tantalum trialuminide (I4/mmm, tetragonal), D0_22 structure
functional: RPBE + defect scattering theory
remark: not checked against measurements; only the initial slope, as a whole at.% may add far less; may not be converged with the cell's size; spin-orbit coupling would change it
ρ_0 per at.% excess Ta (dilute limit, Ta_Al antisite, Wyckoff position 2b): 85.0 μΩ·cm